Computed values

We ran PBEsol on Ti3C2Si MAX phase and found that its formation energy from the elements is -0.94 eV per atom.
When cubic PbZrO3 in Pm-3m is calculated with PBEsol, the formation energy from the elements is -2.48 eV per atom.
When AlBN2 in P3m1 is calculated with rev-vdW-DF2, the formation energy from the elements is -0.70 eV per atom.
We ran PBEsol on HgZnMgTe3 in C2221 and found that its formation energy from the elements is -0.44 eV per atom.
When GaFe2B2 in Cmmm is calculated with r²SCAN (remark: doubtful: it includes the strain energy of another functional's geometry), the formation energy from the elements is -0.14 eV per atom.
We ran LDA on cubic ZrO2 (remark: doubtful: it includes the strain energy of another functional's geometry) and found that its formation energy from the elements is -3.93 eV per atom. As measured, ZrO2 (phase not stated) has a formation enthalpy of -1100.8 kJ/mol (298 K).
We ran PET-MAD-S 1.6 (machine-learned potential) on V3TaSi3Ge in Pmm2 and found that its formation energy from the elements is -0.18 eV per atom.
We ran PBEsol on a 2D sheet of ZnSiS3 and found that its formation energy from the elements is -0.46 eV per atom.
When ordered In0.25Ga0.25Al0.5P0.25As0.75 in Amm2 is calculated with PBEsol, the formation energy from the elements is -0.33 eV per atom.
When Cs6O2BrI in P4/mmm is calculated with PBEsol (remark: doubtful: it includes the strain energy of another functional's geometry), the formation energy from the elements is -1.33 eV per atom.
When ordered Cd0.5Zn0.5Se in P-4m2 is calculated with PBEsol, the formation energy from the elements is -0.60 eV per atom.
We ran LDA on CSi2 in P3m1 and found that its formation energy from the elements is 0.21 eV per atom.
When MnPdSi in P-62m is calculated with PBEsol, the formation energy from the elements is -0.39 eV per atom.
When PtSnS2Se2 in P2/m is calculated with LDA (remark: doubtful: it includes the strain energy of another functional's geometry), the formation energy from the elements is -0.47 eV per atom.
We ran r²SCAN on Pb6ZnS7 in R-3m (remark: doubtful: it includes the strain energy of another functional's geometry) and found that its formation energy from the elements is -0.64 eV per atom.
We ran MACE-MPA-0 (machine-learned potential) on Ag7InO4 in R-3m (remark: doubtful: it relaxed to a cell whose proportions differ from the given one's by over 8%) and found that its formation energy from the elements is -0.23 eV per atom.